At the TASK level, an interface-adjacent O vacancy for o-Hf₀.₅Zr₀.₅O₂(100) on a-SiO₂ (in o-Hf₀.₅Zr₀.₅O₂, 0.7 Å away from interface 1) (remark: one site in one model; the defect moves or rebonds away from this site; the same calculation in HSE06 missed its lab check) shows an ε(+2/0) above the valence band of orthorhombic-phase Hf₀.₅Zr₀.₅O₂ of 4.45 eV.
At the HSE06 hybrid DFT level, an O vacancy plus N close to the interface between orthorhombic-phase Hf₀.₅Zr₀.₅O₂(100) and amorphous Al₂O₃ (at a depth of 0.0 Å in amorphous Al₂O₃ from interface 1) (remark: one site in one model; includes a wider rearrangement of the stack; its depth differs with its charge; this method missed its lab check) shows an ε(+5/+4) above the valence band of orthorhombic-phase Hf₀.₅Zr₀.₅O₂ of 1.13 eV.